Simulation summary

* 6H-PbI2 (P3m1): r²SCAN+rVV10 mean atoms-in-molecules (AIM) basin volume for Pb 26.8 Å³, mean atoms-in-molecules (AIM) basin volume for I 49.7 Å³
* YRuZn (Imma): DFT (r2SCAN) unscreened plasma frequency 4.29 eV, root-mean-square Fermi velocity 4.59 ×10⁵ m/s, figure of merit ρ0λ 12.9 ×10⁻¹⁶ Ω m², smallest principal plasma frequency 4.12 eV, highest plasma frequency ωp in any direction 4.48 eV, product of bulk resistivity and mean free path (ρ0λ) along the optimal axis 11.5 ×10⁻¹⁶ Ω m²
* MoRhP (P-62m): DFT (r2SCAN) optical absorption per unit volume of a small spherical particle in water between 400 and 700 nm 10 μm²/μm³, optical absorption per unit volume of a small spherical particle in water between 700 and 1350 nm 3.1 μm²/μm³
* CaNi2Sn2 (C2/m): DFT (r2SCAN) unscreened plasma frequency 4.51 eV, root-mean-square Fermi velocity 5.28 ×10⁵ m/s, figure of merit ρ0λ 13.4 ×10⁻¹⁶ Ω m², smallest principal plasma frequency 3.93 eV, highest plasma frequency ωp in any direction 5.10 eV, product of bulk resistivity and mean free path (ρ0λ) along the optimal axis 10.2 ×10⁻¹⁶ Ω m²
* Al9Pt3Sc2 (C2/c): DFT (r2SCAN) volume per atom 16.1 Å³ per atom
* Ba3NpO9Zn2 (P-3m1): DFT (r2SCAN) total magnetic moment per atom 0.07 μB/atom
* Ta3MoCr8 (P3m1): DFT (r2SCAN) ε1 at 633 nm 11, imaginary part of the dielectric function at 633 nm 38
* Cu4In2ScTi (P4/mmm): DFT (r2SCAN) closest Cu–In contact distance 2.68 Å, closest Ti–Cu contact distance 2.68 Å, closest Sc–Cu contact distance 2.76 Å
* Cu2F11Sr (I4/mcm): DFT (r2SCAN) electron occupation of the 3d subshell per copper atom 8.6, centroid of the occupied Cu 3d PDOS (E_VBM = 0) -3.26 eV, electron occupation of the 2p subshell per fluorine atom 5.5, centroid of the occupied F 2p PDOS (E_VBM = 0) -1.62 eV
* Ca2Ge3NiPt4 (P-4m2): DFT (r2SCAN) ΔHf -0.76 eV per atom
* BrCdCl2Rb (P4/mmm): r²SCAN+rVV10 mean atoms-in-molecules (AIM) basin volume for Rb 30.1 Å³, mean atoms-in-molecules (AIM) basin volume for Cd 15.5 Å³, mean atoms-in-molecules (AIM) basin volume for Br 37.0 Å³, mean atoms-in-molecules (AIM) basin volume for Cl 32.0 Å³
* Ni2Pu2Sn (P4/mbm): DFT (r2SCAN) unscreened plasma frequency 1.23 eV, root-mean-square Fermi velocity 0.91 ×10⁵ m/s, figure of merit ρ0λ 34.4 ×10⁻¹⁶ Ω m², smallest principal plasma frequency 1.22 eV, highest plasma frequency ωp in any direction 1.23 eV, product of bulk resistivity and mean free path (ρ0λ) along the optimal axis 33.9 ×10⁻¹⁶ Ω m²